| Compound | System | Method | Remark | Result |
|---|---|---|---|---|
| wurtzite GaN | substitutional Sc on the Ga site complexed with substitutional F on the N site, total magnetic moment 0 μB for q = +2 and 1 μB for q = +1 | DFT-HSE06 | one charge is never the lowest (negative U); one vibration describes it poorly; from an extrapolated curve; such barriers missed their lab check, and real ones can be far lower | classical capture barrier from the configuration-coordinate curves (electron capture at charge +2) 0.16 eV; Marcus capture barrier (electron capture at charge +2) 0.16 eV; Marcus capture barrier (hole capture at charge +1) 0.31 eV |
| otherwise H-covered Ge(110) | band of the Ge-H stretch of GeH bonded to three Ge (2 modes per cell) beside the reacting site before the step H2S(g) → SH* + H* (at two bonded surface atoms (bare Ge and bare Ge)), 1.4 nm² cell | DFT-PBEsol | - | harmonic wavenumber (intensity-weighted mean) 1971 cm-1 |
| polar o-phase (Pca21) ZrO2 (101) film with 8 layers of metal ions and vacuum on both sides | P ∥ c, 1 × (O → NH) per face, 37 Å² cell | LDA on r2SCAN+rVV10 geometries | not checked against measurements; it may have no barrier to the lower form; sensitive to the arrangement of H; only metastable | vacuum level at the polarization's positive face minus that at its negative face -1.52 eV |
| surface reaction Al(C2H5)3Br* → Al(C2H5)2Br* + C2H5* over Al-terminated D0_23-ZrAl3(110) | - | RPBE//rev-vdW-DF2 | this method puts whole depositions too far uphill | reaction energy (each species adsorbed separately) -0.40 eV |